{"formula": "Rb3CaNi2F9", "sg": "P-3m1", "xc": "r2SCAN+U shifted to the HSE06 gap", "long-wavelength refractive index": 1.51, "electronic contribution to the dielectric constant": 2.28, "refractive index n (λ = 589 nm)": 1.52, "long-wavelength birefringence": 0.000, "birefringence value (Δn) at λ = 589 nm": 0.000, "Abbe number": 84}